Computed values

Compound & Method & r(B-O), leaving ligand, reactant geometry [Å] & Total Wiberg-Mayer bond order to the leaving ligand & Relaxed force constant of the breaking bond [N/m] & Bader charge of the leaving ligand in the reactant [e] & Bond snapping energy (electronic, unrelaxed fragments) [kJ/mol] \\
\hline
gas-phase reaction B(OiPr)3 → B(OiPr)2 + OiPr & PBE0-D3(BJ) & 1.364 & 1.07 & 602 & -0.79 & 570 \\
the gas-phase reaction BCl2(OMe) → BCl2 + OMe & PBE0-D3(BJ) & 1.332 & 1.20 & 689 & -0.77 & 573 \\